Computed values

Within RPBE at r²SCAN's lattice, a titanium dopant on a silicon site complexed with a magnesium dopant on a silicon site in β-Si<sub>3</sub>N<sub>4</sub> (charge -1, C1 symmetry, local vibrational mode: the 2nd highest of 4, mostly of atoms other than the defect's Mg) (remark: may lie within the host's longitudinal optical band) is found to have a vibrational frequency in the harmonic approximation of 1126 1/cm.
Within r²SCAN, a metal with a share of the trapped electrons at an O vacancy (charge 0) in amorphous multicomponent oxide with In, Ga and Zn cations in a mole ratio of 5:1:3 (remark: such values missed their lab check; a learned potential made the glass; some sites may ionize in a larger cell; some sites aren't minima in HSE06) is found to have a ⁶⁷Zn QCC magnitude (C_Q), avg. of 8 sites where the metal is Zn of 18.8 MHz, a minimum absolute nuclear quadrupole coupling constant C_Q of zinc-67 among 8 sites where that atom is zinc of 10.3 MHz, a max abs(C_Q) of ⁶⁷Zn over 8 sites where the atom is Zn of 30.5 MHz and a 1σ variation over 8 Zn sites in the unsigned ⁶⁷Zn NMR quadrupolar coupling C_Q of 9.0 MHz.
Within r²SCAN, a strontium dopant on a hafnium site complexed with a sulfur dopant on an oxygen site in m-HfO<sub>2</sub> (q = +2, 3-fold coordinated O site, host O–Hf bond lengths 2.04–2.14 Å) (remark: such values missed their lab check, which had only other elements) is found to have an initial-state Hf 4f BE shift vs. pristine bulk (one atom, 2.6 Å from defect center) of 0.57 eV, an initial-state Hf 4f BE shift vs. pristine bulk (one atom, 3.3 Å from defect center) of 0.38 eV, an initial-state Hf 4f BE shift vs. pristine bulk (one atom, 3.5 Å from defect center) of 0.38 eV and an initial-state Hf 4f BE shift vs. pristine bulk (one atom, 3.7 Å from defect center) of 0.63 eV.
Within HSE06 on r²SCAN geometries, an O atom (bonded to 1 Ga and 3 Zn; 2.98 Å from the defect) at an O vacancy holding one H (charge +1; as H on metal; the missing O was bonded to 4 Zn; nearest metals Zn at 1.7 Å, Zn at 1.9 Å, Zn at 2.1 Å, Zn at 2.4 Å and Zn at 3.4 Å) in amorphous Ga-Zn-O with Ga:Zn = 1:2 (remark: such values missed their lab check; a learned potential made the glass) is found to have a ¹⁷O C_Q of -2.56 MHz.